DFT results

| Crystal | Space group | Method | Remark | Total magnetic moment per atom [Bohr magnetons per atom] |
|---|---|---|---|---|
| orthorhombic TaMoGeB₂ | Pmmn | r²SCAN | - | 0.00 |
| AcAsS | P4mm | r²SCAN | - | 0.00 |
| MgNiO2 | P4/m | HSE06 | - | 0.00 |
| trigonal Ta₄Se₉ | P3m1 | r2SCAN+rVV10 | the magnetic order is undecided | 0.05 |
| tetragonal BeO (beryllium oxide) | P4₂/mnm | r²SCAN | - | 0.00 |
| rhombohedral ordered Mg₀.₇₅Hg₀.₂₅Se₀.₇₅S₀.₂₅ | R3m | r2SCAN+rVV10 | - | 0.00 |
| cubic iron diselenide | - | r2SCAN+rVV10 | - | 0.00 |
| triclinic LaBi₁₁AuTa₃O₂₈ | P1 | HSE06 | - | 0.00 |
| orthorhombic WRe₃C₂ | Pmn2₁ | r²SCAN | - | 0.00 |
| cubic CsAlO₂ (cesium aluminate) | Fd-3m | r2SCAN+rVV10 | - | 0.00 |
| Sr2BeWO6 | Fm-3m | r²SCAN | - | 0.00 |
| tetragonal Li₂LaMg₁₂InS₁₆ | P4/mmm | r²SCAN | - | 0.00 |
| triclinic In₄Sn₃Ta₃S₂₀ | P1 | r²SCAN | - | 0.00 |
| tetragonal MnFe₃N₄ | P4mm | r²SCAN | - | 0.92 |
| tetragonal Ba₂Ru₂Cu₄P₅ | P4/mmm | r²SCAN | - | 0.00 |
| orthorhombic ordered Mg₀.₅Zn₀.₅As | P2₁2₁2₁ | r²SCAN | - | 0.00 |